According to r2SCAN+rVV10, C2/m Ni3Sn4(100) on P42/n Hf3Ge(110) has an ideal work of separation (W<sub>sep</sub>) of 3.62 J/m², a shortest interatomic distance across the interface of 2.42 Å and a work function difference (Ni<sub>3</sub>Sn<sub>4</sub> minus Hf<sub>3</sub>Ge) of 0.56 eV.